Simulation summary

With PBEsol+DMFT, we obtain for tetragonal Mo2FeB2 (P4/mbm) ((110)-plane biaxial strain: +0.8%) a largest lasting magnetic moment of any d shell in the paramagnetic regime of 1.628 μB and an instantaneous d-shell moment (maximum over sites) of 2.216 μB. With HSE06, we obtain for orthorhombic SrCo2O3 (Cmmm) (sheared by +3.38% between the [001] and [010] axes) (remark: doubtful) a net magnetization of 0.33 μB/atom.